acac* + N$_{2}$H$_{4}$* → Hacac* + NH$_{2}$NH* on Rh(100), Hacac: acetylacetone (enol), acac: acetylacetonate | optB88-vdW//rev-vdW-DF2 (remark: the same calculation in rev-vdW-DF2 missed its lab check; a lower minimum lies just before the saddle) | activation energy relative to the separately adsorbed reactants: 0.39 eV
reaction Ru(C2H5)Cp(CO)2* + O* → Ru(C2H5)(CO)2* + cyclo[CH(O)CHCHCHCH]* on Ru(10-11) | rev-vdW-DF2 (remark: this method missed its lab check; the saddle is only one stage's, and another may be higher; the barrier may be far too high, as the path may not begin at the reactant's lowest pose; DFT didn't follow the whole path) | activation energy relative to the separately adsorbed reactants: 1.37 eV
reaction Ir(EtCp)(cod)* + O* → Ir(EtCp)* + cyclo[CH(O)CH2CH2CHCHCH2CH2CH]* on Ir(100), cod: 1,5-cyclooctadiene | rev-vdW-DF2 (remark: this method missed its lab check; the path may rise further; only an estimate, as no saddle converged) | activation energy relative to the separately adsorbed reactants: 0.74 eV
reaction Ni(dmap)2* + H* → Ni(dmap)* + Hdmap* on Al-terminated Ni2Al3(10-11), Hdmap: 1-dimethylamino-2-propanol, dmap: 1-dimethylamino-2-propoxide | rev-vdW-DF2 (remark: this method missed its lab check; the barrier may be far too high, as the path may not begin at the reactant's lowest pose; an earlier saddle may be higher) | activation energy relative to the separately adsorbed reactants: 1.86 eV
elementary step cyclo[CCHCH$_{2}$CH$_{2}$CHCHCH$_{2}$CH]* + O* -> cyclo[CCH$_{2}$CH$_{2}$CHCCHCH$_{2}$CH]* + OH* on the Pt(111) surface | r2SCAN+rVV10//rev-vdW-DF2 (remark: the same calculation in rev-vdW-DF2 missed its lab check) | activation energy relative to the separately adsorbed reactants: 1.43 eV
ZrI$_{4}$* + H* ⟶ ZrI$_{3}$* + HI* on the Al-terminated (110) slab of ZrAl$_{3}$ in the D0₂₃ structure | RPBE//rev-vdW-DF2 (remark: the saddle is only one stage's, and another may be higher; DFT didn't follow the whole path) | activation energy relative to the separately adsorbed reactants: 2.15 eV
step TiBr$_{4}$* + SiH$_{3}$* → TiBr$_{3}$* + SiH$_{3}$Br* on the Si/Ti-terminated (131) facet of C54-TiSi$_{2}$ (axes a < b < c) | optB88-vdW//rev-vdW-DF2 (remark: the same calculation in rev-vdW-DF2 missed its lab check; a lower path, on which other bonds change too, may exist) | activation energy relative to the separately adsorbed reactants: 0.92 eV
reaction Zr(MeCp)* + H* → Zr* + MeCpH* on Si-terminated ZrSi2(021) (axes c < a < b), MeCpH: 1-methylcyclopentadiene | rev-vdW-DF2 (remark: this method missed its lab check; the path's real top is probably higher; only an estimate, as no saddle converged) | activation energy relative to the separately adsorbed reactants: 3.06 eV